Calculated properties

With PBEsol, we obtain for Zr incorporated on the Sn sublattice in NiAs-type PtSn (1 in every 16 substituted) a substitution energy of -0.63 eV.